DFT results

Mg₂CdO₃ [P-3m1], (10-10) surface plane, 5.4 Å thick layer
functional: DFT (PBE)
CBM depth below vacuum: 2.7 eV

WMoSi₄ [Cmme], (1 1 0) surface plane, 5.9 Å thick layer
functional: rSCAN
electronic density of states near the Fermi level (within about 0.2 eV): 0.406 states/eV per atom

VSnSe4 [C2/m], sheet, 1 layer
functional: PBE+D3(BJ)
cleaving energy: 0.5 J m-2

MgTaNbO₆ [P-42₁m], W_{Nb}, 1 out of 4
functional: DFT (PBEsol)
substitutional energy: 2.5 eV